harmonic transition-state theory on RPBE//rev-vdW-DF2 predicts that the reaction N2H4* → 2 NH2* on Ru(10-15) precovered with 0.6 cymene per nm² (1.69 nm² cell, cymene: p-cymene) (remark: the search may have missed a lower arrangement of the layer) has a log10 k_fwd (s⁻¹) at 200 °C of 9.6, a log10 k_fwd (s⁻¹) at 300 °C of 10.3, a log10 k_fwd (s⁻¹) at 400 °C of 10.8 and a base-10 logarithm of the per-site reverse rate constant in s⁻¹ at 300 °C and unit coverages of -12.6. harmonic transition-state theory on optB88-vdW//rev-vdW-DF2 predicts that the elementary step cyclo[CH(CH3)CH2CH2CH2CH2]* → cyclo[C(CH3)CH2CH2CH2CH2]* + H* on the Rh(100) surface (remark: the same calculation in rev-vdW-DF2 missed its lab check on barriers) has a log10 k_fwd (s⁻¹) at 200 °C of 6.1, a log10 k_fwd (s⁻¹) at 300 °C of 7.2, a log10 k_fwd (s⁻¹) at 400 °C of 8.0, a base-10 logarithm of the per-site reverse rate constant in s⁻¹ at 300 °C and unit coverages of 7.0 and a log10 of the reaction probability per incident gas molecule at 300 °C of -1.5. harmonic transition-state theory on optB88-vdW//rev-vdW-DF2 predicts that the reaction Si2Cl6* → SiCl2SiCl3* + Cl* on Ni/Si-terminated NiSi(111) precovered with 1.9 (Cp) per nm² (1.54 nm² cell) (remark: the same calculation in rev-vdW-DF2 missed its lab check on clean surfaces' barriers; may be too fast, as any rise to the separated fragments isn't counted) has a log10 k_fwd (s⁻¹) at 200 °C of 6.7, a log10 k_fwd (s⁻¹) at 300 °C of 7.7, a log10 k_fwd (s⁻¹) at 400 °C of 8.3 and a log10(reaction probability per collision from the gas) at 300 °C, site blocking by the layer ignored of -1.4. harmonic transition-state theory on optB88-vdW//rev-vdW-DF2 gives the reaction Ir(C2H4)(Cp)* → Ir(Cp)* + C2H4* on Ir(100) (remark: the same calculation in rev-vdW-DF2 missed its lab check on barriers; an adsorbate's ring lies on the surface, and has nearly left its metal; close to its periodic image, so may depend on the cell's size) a log10 k_fwd (s⁻¹) at 200 °C of 1.9, a log10 k_fwd (s⁻¹) at 300 °C of 3.7 and a log10 k_fwd (s⁻¹) at 400 °C of 5.0. harmonic transition-state theory on rev-vdW-DF2 predicts that HI* → H* + I* on Cl-precovered Mo(110) (8.9 Cl/nm²) (surface cell area 1.12 nm²) (remark: this method missed its lab check on clean surfaces' barriers; the layer rearranges into a higher form than its reference, and a lower one may exist; the barrier may be too low, as DFT didn't follow the whole path) has a log10 k_fwd (s⁻¹) at 200 °C of 7.1, a log10 k_fwd (s⁻¹) at 300 °C of 7.9, a log10 k_fwd (s⁻¹) at 400 °C of 8.5, a base-10 logarithm of the per-site reverse rate constant in s⁻¹ at 300 °C and unit coverages of 3.4 and a log10(reaction probability per collision from the gas) at 300 °C, site blocking by the layer ignored of -4.7. harmonic transition-state theory on r2SCAN+rVV10//rev-vdW-DF2 gives the elementary step CH2C(CH2)NH2* + * → CH2C(CH2)NH* + H* on NiAl(100) with Al termination (remark: the same calculation in rev-vdW-DF2 missed its lab check on barriers) a log10 k_fwd (s⁻¹) at 200 °C of 4.9, a log10 k_fwd (s⁻¹) at 300 °C of 6.2, a log10 k_fwd (s⁻¹) at 400 °C of 7.2 and a base-10 logarithm of the per-site reverse rate constant in s⁻¹ at 300 °C and unit coverages of -5.2.